Calculated properties

Within r²SCAN, CaCu2ZnGa (#44) is found to have an EFG tensor eigenvalue Vzz for Ca of 0.54 ×10²¹ V/m², an EFG asymmetry parameter η at the Ca site of 0.49, a Ca quadrupolar coupling magnitude of 0.535 MHz, a maximum calcium nuclear quadrupole resonance (NQR) frequency of 0.112 MHz, an EFG tensor eigenvalue Vzz for Zn of 1.13 ×10²¹ V/m² and an EFG asymmetry parameter η at the Zn site of 0.34.
Within r²SCAN, PdCu2Zn5 (#139) is found to have an EFG tensor eigenvalue Vzz for Cu of 1.82 ×10²¹ V/m², an EFG asymmetry parameter η at the Cu site of 0.00, a Cu quadrupolar coupling magnitude of 9.67 MHz and a maximum copper nuclear quadrupole resonance (NQR) frequency of 4.84 MHz.